Computed values

compound & symmetry & case & theory & remark & result \\
\hline
tetragonal Au4CuBi4 & I-42m & pressure: 6 GPa & r²SCAN & - & ΔV/V -5.980 % \\
rhombohedral Fe3Sn2 & R-3m & +1.5% (0001) biaxial strain & r²SCAN & - & calculated bandgap energy 0.00 eV \\
hexagonal HgZnTe2 & P63mc & - & Stillinger-Weber (force field) & - & bulk modulus B 48 GPa \\
trigonal CoNiRu & P3m1 & - & SevenNet-0 (machine-learned potential) & - & formation energy per atom 0.15 eV atom⁻¹ \\
α-yttrium fluorosulfide & - & - & r²SCAN & - & median photon energy of the optical transitions 6.591 eV \\
TiNb2Si2 & P4/mbm & - & optB86b-vdW & doubtful: it includes the strain energy of another functional's geometry & formation energy per atom -0.75 eV atom⁻¹ \\
tetragonal Ti3Cu2Al & P4/mmm & - & PET-OMat-S (machine-learned potential) & - & atomic volume 15.0 Å³/atom \\
Fe2Si & P-3m1 & -0.8% uniaxial strain along [0001] & HSE12 & - & net magnetization 1.55 Bohr magnetons per atom \\
Ti2Fe7 & Fmmm & - & GGA-PBEsol & - & atomic volume 11.7 Å³/atom \\
orthorhombic Nb5Ir7 & Pmm2 & pressure: 12 GPa & r²SCAN & - & atomic volume 15.0 Å³/atom \\
tetragonal Rb5CuO2Te & P4/mmm & in the Cs5CuO2Te lattice & SevenNet-0 (machine-learned potential) & - & bulk modulus B 10 GPa \\
orthorhombic SrSn2Se3 & Immm & - & HSE03 & - & calculated bandgap energy 0.86 eV \\
orthorhombic FePd2Se2 & Ibam & uniaxial strain ∥ [010]: -2.4%, transverse dimensions constant & r²SCAN & - & electronic density of states near the Fermi level (within about 0.2 eV) 0.568 states/eV per atom; spin polarisation of the electronic states near the Fermi level -1.35 %; max. atomic spin moment m_s 2.740 Bohr magnetons \\
orthorhombic PtAgCuAl & Pmmm & - & GGA-PBEsol & - & atomic volume 14.2 Å³/atom \\
tetragonal Mg3CdSn2O6 & P4mm & - & rev-vdW-DF2 & doubtful: the gap is so narrow that the bands may be crossed or inverted & calculated bandgap energy 0.03 eV \\
monoclinic La4IrRh3Au2 & Cm & - & HSE & - & electronic density of states near the Fermi level (within about 0.2 eV) 0.435 states/eV per atom \\